Computed values

Calculations on Ta3W2Ru (#123) with DFT-HSE06 (remark: without LO-TO splitting) yield a highest Γ-point phonon frequency of 229 1/cm. With DFT-r2SCAN, we obtain for Gd2Si2O7 (#12) (+1.5% biaxial strain in the (100) plane) (remark: without LO-TO splitting) a highest Γ-point phonon frequency of 1071 1/cm. Calculations on Cs2BiOF5 (#107) with SevenNet-l3i5 (machine-learned potential) (remark: without LO-TO splitting) yield a highest Γ-point phonon frequency of 583 1/cm. Calculations on KCd2AlSe4 (#82) (at 2 GPa) with DFT-r2SCAN (remark: without LO-TO splitting) yield a highest Γ-point phonon frequency of 351 1/cm. With DFT-HSE06, we obtain for HfTa2N (#129) (remark: without LO-TO splitting) a highest Γ-point phonon frequency of 579 1/cm. With DFT-PBEsol, we obtain for BaTa2F6 (#162) (on the lattice of BaV2F6) (remark: without LO-TO splitting) a highest Γ-point phonon frequency of 441 1/cm. Calculations on InAl2B2N5 (#44) (-3% uniaxial strain along [001]) with DFT-PBEsol (remark: without LO-TO splitting) yield a highest Γ-point phonon frequency of 943 1/cm. Calculations on Nb6C3N (#146) with MACE-MPA-0 (machine-learned potential) (remark: without LO-TO splitting) yield a highest Γ-point phonon frequency of 572 1/cm. With SevenNet-l3i5 (machine-learned potential), we obtain for Pb3S2Se (#123) (remark: without LO-TO splitting) a highest Γ-point phonon frequency of 198 1/cm. With DFT-HSE06, we obtain for Y2In2AlN5 (#166) (remark: without LO-TO splitting) a highest Γ-point phonon frequency of 660 1/cm. Calculations on CaZn3Ge (#99) with DFT-PBEsol (remark: without LO-TO splitting) yield a highest Γ-point phonon frequency of 228 1/cm. With DFT-PBEsol, we obtain for K2ThCu2S4 (C2/m) (+1.5% biaxial strain in the (100) plane) (remark: without LO-TO splitting) a highest Γ-point phonon frequency of 309 1/cm.